DFT results

| Formula | Symmetry | Case | Theory | Remark | Top optical phonon [cm-1] |
|---|---|---|---|---|---|
| V₆Mo₃MnCr₂ | Cmmm | uniaxial [010] strain of -1.2% | PET-OMat-S (machine-learned potential) | without LO-TO splitting | 314 |
| alpha-ThSi2-type LaGe2 | I41/amd | +1.5% uniaxial strain along [001] | r2SCAN | without LO-TO splitting | 201 |
| MgHgZnCdTe₄ | Cm | -2% biaxial strain parallel to (010) | r2SCAN | without LO-TO splitting | 258 |
| PdNiGe | P4/nmm | -1.5% biaxial strain in the (110) plane | r2SCAN | without LO-TO splitting | 311 |
| Au₂Al | P6₃/mmc | - | PET-OMat-S (machine-learned potential) | without LO-TO splitting | 303 |
| PdGe | P213 | on the lattice of NiGe | SevenNet-0 (machine-learned potential) | without LO-TO splitting | 288 |
| Mg₅S₄Te | I4̄m2 | +2% biaxial strain parallel to (001) | SG4 | without LO-TO splitting | 364 |
| RbClF₆ | R3̄m | - | r2SCAN | without LO-TO splitting | 584 |